Within PBE0-D3(BJ)/SMD//B3LYP-D4 with no outer waters, the aqueous conversion of [Hf(C4H3O5)(OH)(H2O)3] (distorted capped octahedral, singlet, ligand bound by 1 alcohol O and 2 carboxyl O) to [Hf(C4H4O5)(OH)2(H2O)] (octahedral, singlet, ligand bound by 1 alcohol OH and 2 carboxyl O, protonated at coordinated alcohol O) (balanced by liquid water; ligand, in any protonation state: L-malate) (remark: not checked against measurements) is found to have a standard free energy change ΔG° at 25 °C of -13.6 kJ mol⁻¹.